First-principles data

With DFT-PBEsol, we obtain for a (0001)-oriented surface of Pd<sub>3</sub>Pt<sub>3</sub>Mo (P6<sub>3</sub>/m, No. 176) (4.5 Å thick) a DOS within ~0.2 eV of E<sub>F</sub> of 1.218 states/eV per atom.
Calculations on V<sub>3</sub>Mg<sub>2</sub>O<sub>8</sub> (C2/m, No. 12) with HISS yield a calculated bandgap energy of 2.74 eV.
Calculations on Ag<sub>7</sub>Co<sub>9</sub> (P3m1, No. 156) with DFT-HSE06 yield a DOS within ~0.4 eV of E<sub>F</sub> of 0.305 states/eV per atom, a DOS spin polarization near E<sub>F</sub> of -25.08 % and a maximum local spin moment of 2.356 μB.
Calculations on K2AlGaSe4 (C2) with DFT-PBEsol yield a volumetric mass density of 3.496 g/cm3, a mean nearest-neighbour (NN) spacing of 2.638 Å, an a-axis lattice constant of 8.180 Å, a b lattice parameter of 10.71 Å, a unit-cell edge length c of 6.176 Å and a β (conventional cell) of 120.5 deg.
Calculations on a Si<sub>S</sub> center in α-GeS (doped with 6.25% silicon) with DFT (LDA) (remark: doubtful: it relaxed to a cell whose proportions differ from the given one's by over 8%) yield a calculated energy separation between the highest filled and lowest empty states of 0.016 eV.
Calculations on KNaAuAsO4 (I-4) with SevenNet-0 (machine-learned potential) yield an E<sub>form</sub> of -1.26 eV atom⁻¹.
Calculations on a (001)-oriented surface of CdAuRbS<sub>2</sub> (Pcca, No. 54) (13.9 Å thick) with DFT-HSE06 yield a calculated direct band gap of 1.270 eV.
Calculations on Ni<sub>4</sub>CoMn<sub>5</sub> (P4/m, No. 83) with EV93 yield a DOS within ~0.4 eV of E<sub>F</sub> of 0.544 states/eV per atom, a DOS spin polarization near E<sub>F</sub> of -32.39 % and a maximum local spin moment of 3.593 μB.
With DFT-r2SCAN, we obtain for a (11-20)-oriented surface of Al<sub>4</sub>Co<sub>3</sub> (R3m, No. 160) (6.8 Å thick) (remark: doubtful) an electron work function of 4.27 eV.
With DFT-HSE06, we obtain for the (110) surface of LaYNiCu (F-43m) (7.3 Å film) (remark: doubtful: it includes the strain energy of another functional's geometry) a surface energy σ of 0.92 J m⁻².
With DFT-r2SCAN, we obtain for a (100)-oriented surface of PtRhW (I4mm, No. 107) (5.5 Å thick) a surface energy σ of 2.69 J m⁻².
Calculations on KMgAuSe2 (P2/c) with DFT-HSE06 yield a calculated maximum gap around the Fermi energy of 2.975 eV and a calculated energy separation between the highest filled and lowest empty states of 2.975 eV.
Calculations on a sheet of TaWO4 (Cm) (2 layers) with rVV10 yield a cleaving energy of 0.48 J m⁻².
With DFT-PBEsol, we obtain for a neutral V<sub>N</sub> center (site 3 of 5) in Ga<sub>8</sub>N<sub>7</sub>P (Cm, No. 8) (32-atom host supercell, chemical potentials taken from the elemental phases) an E<sub>f</sub> of 3.02 eV.
With HSE03, we obtain for the (100) surface of CaAuZn3 (I4mm) (6.1 Å film) (remark: doubtful) a DOS within ~0.2 eV of E<sub>F</sub> of 0.383 states/eV per atom.
With PBEsol+U, we obtain for a (001)-oriented surface of Er<sub>2</sub>Mg (I4/mmm, No. 139) (6.6 Å thick) a DOS within ~0.2 eV of E<sub>F</sub> of 4.345 states/eV per atom, a DOS spin polarization near E<sub>F</sub> of -71.27 % and a maximum local spin moment of 2.844 μB.
Calculations on a (101)-oriented surface of AgAuZr<sub>4</sub> (P4/mmm, No. 123) (12.5 Å thick) with MS-B86bl yield an electron work function of 3.09 eV.
Calculations on a (110) film of PtCuAl (about 8 Å thick) with HISS yield a calculated bandgap energy of 0.00 eV.
With DFT-PBEsol, we obtain for a (100)-oriented surface of tetragonal CoRh<sub>2</sub>Sb (3.9 Å thick) a DOS within ~0.2 eV of E<sub>F</sub> of 1.405 states/eV per atom, a DOS spin polarization near E<sub>F</sub> of -36.89 % and a maximum local spin moment of 1.610 μB.
With LDA+U, we obtain for Fe substituting for V in UV2O6 (P-31m) (1 in 6) (remark: doubtful) a DOS within ~0.4 eV of E<sub>F</sub> of 0.620 states/eV per atom and a DOS spin polarization near E<sub>F</sub> of 39.91 %.
Calculations on a neutral V<sub>Zn</sub> center (site 1 of 2) in Zn<sub>6</sub>MgO<sub>7</sub> (R3, No. 146) (28-atom host supercell, chemical potentials taken from the elemental phases) with DFT-PBEsol yield an E<sub>f</sub> of 5.66 eV.
With PBEsol+DMFT, we obtain for a (100) film of FeIr2Pt (about 8 Å thick, with Mn for the outermost Fe) a largest paramagnetic-state d-shell local moment at long times of 3.867 μB and a maximum equal-time d-shell moment of 3.977 μB.
Calculations on a (110)-oriented surface of BiInCuCo (Pmc2<sub>1</sub>, No. 26) (16.1 Å thick) with DFT-PBEsol yield a mean nearest-neighbour (NN) spacing of 2.546 Å, a slab thickness between the outermost nuclei of 15.58 Å and a minimum atomic pair distance r<sub>min</sub> of 2.285 Å.
With DFT-PBEsol, we obtain for Co<sub>2</sub>HfP<sub>2</sub> (P-3m1, No. 164) an E<sub>form</sub> of -0.98 eV atom⁻¹.
Calculations on a (10-10)-oriented surface of TiMgN<sub>2</sub> (R-3m, No. 166) (4.3 Å thick) with DFT-r2SCAN yield an electron work function of 3.95 eV.
With SOGGA, we obtain for Sr5Ga9 (R-3m) a DOS within ~0.4 eV of E<sub>F</sub> of 0.415 states/eV per atom.
With DFT-PBEsol, we obtain for an As<sub>S</sub> center (site 1 of 3) in CdCu<sub>2</sub>SiS<sub>4</sub> (Pmn2<sub>1</sub>, No. 31) (1 of 16 replaced) (remark: doubtful: the moment doesn't fit the electron count, so bands are partly filled on this k-mesh) a M<sub>tot</sub> per cell of 0.777 μB and a maximum local spin moment of 0.115 μB.
With DFT-r2SCAN, we obtain for the (311) surface of CaF2 (Fm-3m) (21.2 Å film) an electron affinity (EA) of 1.06 eV.
Calculations on a P<sub>S</sub> center (site 4 of 4) in Sn<sub>3</sub>ZrS<sub>8</sub> (P-3m1, No. 164) (1 of 24 replaced) with optB88-vdW+SOC yield a M<sub>tot</sub> per cell of 1 μB, a maximum local spin moment of 0.263 μB and a magnitude of the largest atomic orbital magnetic moment of 0.001 μB.
With DFT-r2SCAN, we obtain for a neutral Cu vacancy in Ir4NiCuGa2 (P4/mmm) (32-atom cell, from the pure elements) (remark: doubtful) an E<sub>f</sub> of 0.93 eV.
With MACE-MPA-0 (machine-learned potential), we obtain for CoPd3Ni3 (R3m) an E<sub>form</sub> of 0.06 eV atom⁻¹.
Calculations on AgRhLa<sub>2</sub>Mg<sub>4</sub> (Amm2, No. 38) with DFT-PBEsol yield a DOS within ~0.4 eV of E<sub>F</sub> of 0.614 states/eV per atom.